A 2D form of monoclinic hafnium zirconium sulfide HfZr₂S₆ [C2/m] (number of layers: 2) was studied in optB86b-vdW, where its EA equals 5.5 eV.

Within vdW-DF-cx, a neutral Se-on-Ga antisite (site 3 of 3) in a sheet of AlGa5Se6 (36-atom cell) (remark: doubtful) is found to have an EA of 5.1 eV.